Computed values

| compound | symmetry | functional | result | experiment |
|---|---|---|---|---|
| Si2BP | I-42d, #122 | r2SCAN meta-GGA | density 2.68 g/cm³; energy above competing phases 36 meV/atom; cohesive energy 4.93 eV/atom | - |
| LuCo3Be2 | P6/mmm | GGA-PBEsol | density 8.87 g/cm³; energy above competing phases 16 meV/atom; states at Fermi level 1.25 per eV per atom | - |
| Zr10Ga3Bi3 | P-62m, #189 | r2SCAN meta-GGA | density 8.24 g/cm³; energy above competing phases 46 meV/atom; cohesive energy 5.04 eV/atom; states at Fermi level 0.52 per eV per atom | - |
| CaAg2In | Fm-3m, #225 | r2SCAN meta-GGA | density 7.17 g/cm³; energy above competing phases 30 meV/atom; cohesive energy 2.87 eV/atom; states at Fermi level 0.40 per eV per atom | - |
| FeSi-type RuSi | P213, #198 | r2SCAN meta-GGA | density 8.24 g/cm³; energy above competing phases -77 meV/atom; cohesive energy 6.14 eV/atom | density 8.3 g/cm³ (cubic, T^4) |
| Li5NbO5 | P-1, #2 | r2SCAN meta-GGA | density 3.20 g/cm³; cohesive energy 5.02 eV/atom | - |
| CaGe | Cmcm | optB86b-vdW | density 3.86 g/cm³; energy above competing phases -49 meV/atom; states at Fermi level 0.43 per eV per atom | - |
| Sc4C2S | Cmcm | r2SCAN meta-GGA | density 3.61 g/cm³; energy above competing phases 52 meV/atom; cohesive energy 5.98 eV/atom; states at Fermi level 0.37 per eV per atom | - |
| LaRu2Si2 | I4/mmm, #139 | GGA-PBEsol | density 7.60 g/cm³; energy above competing phases -102 meV/atom; states at Fermi level 0.40 per eV per atom | - |
| CaLa2Bi2 | I4/mmm | r2SCAN meta-GGA | density 6.94 g/cm³; energy above competing phases 35 meV/atom; cohesive energy 3.95 eV/atom; states at Fermi level 0.56 per eV per atom | - |
| HfN | P63/mmc | r2SCAN meta-GGA | density 13.74 g/cm³; cohesive energy 7.49 eV/atom; states at Fermi level 0.099 per eV per atom | HfN (cubic, Fm-3m): cohesive energy 7.57 eV per atom (atomization energy from thermochemical data at 298 K); HfN (fcc, Fm-3m): density 13.84 g/cm³ (theoretical density) |
| MnWO4 | P2/c | r2SCAN+U+rVV10 | density 7.31 g/cm³; energy above competing phases -106 meV/atom | density 7.2 g/cm³ (monoclinic, 298 K) |
| InNb2O6 | C2/m | r2SCAN meta-GGA | density 5.41 g/cm³; energy above competing phases 109 meV/atom; cohesive energy 6.10 eV/atom; states at Fermi level 0.35 per eV per atom | - |
| LaCdO | P4/nmm | r2SCAN meta-GGA | density 6.12 g/cm³; energy above competing phases 75 meV/atom; cohesive energy 4.75 eV/atom; states at Fermi level 0.43 per eV per atom | - |
| GaP | - | r2SCAN meta-GGA | density 4.13 g/cm³; energy above competing phases -459 meV/atom; cohesive energy 3.64 eV/atom | density 4.13 g/cm³ (zincblende, 300 K), cohesive energy 163 kcal/mol |
| NdAgZn2 | Pnma | r2SCAN meta-GGA | density 7.97 g/cm³; energy above competing phases 2 meV/atom; states at Fermi level 0.63 per eV per atom | - |
| W2C | Pbcn, #60 | r2SCAN meta-GGA | density 16.91 g/cm³; energy above competing phases 113 meV/atom; cohesive energy 7.86 eV/atom; states at Fermi level 0.45 per eV per atom | W2C (hexagonal): density 17.15 g/cm³ (X-ray), cohesive energy 8.44 eV per atom (atomization energy from thermochemical data at 298 K) |
| Sr4Zn3Ge | Pmm2, #25 | r2SCAN meta-GGA | density 4.17 g/cm³; energy above competing phases 48 meV/atom; cohesive energy 2.27 eV/atom; states at Fermi level 0.63 per eV per atom | - |
| VMoAs2 | Pmc21, #26 | r2SCAN meta-GGA | density 7.71 g/cm³; energy above competing phases 36 meV/atom; cohesive energy 4.46 eV/atom; states at Fermi level 0.37 per eV per atom | - |
| ScTi4N5 | R-3m | r2SCAN meta-GGA | density 5.20 g/cm³; energy above competing phases 3 meV/atom; cohesive energy 6.65 eV/atom; states at Fermi level 0.38 per eV per atom | - |
| Y2Pd3Sn5 | Cmc21 | r2SCAN meta-GGA | density 8.25 g/cm³; energy above competing phases 10 meV/atom; cohesive energy 4.38 eV/atom; states at Fermi level 0.42 per eV per atom | - |
| Mg2CdZn2Se5 | Cmc21 | r2SCAN+rVV10 | density 4.57 g/cm³; energy above competing phases 20 meV/atom; cohesive energy 3.23 eV/atom | - |
| SrAgGe2 | Pnma, #62 | r2SCAN meta-GGA | density 6.13 g/cm³; energy above competing phases 20 meV/atom; cohesive energy 3.54 eV/atom; states at Fermi level 0.26 per eV per atom | - |
| Cd2SiO4 | Imma, #74 | r2SCAN meta-GGA | density 6.24 g/cm³; energy above competing phases 70 meV/atom; cohesive energy 4.60 eV/atom | - |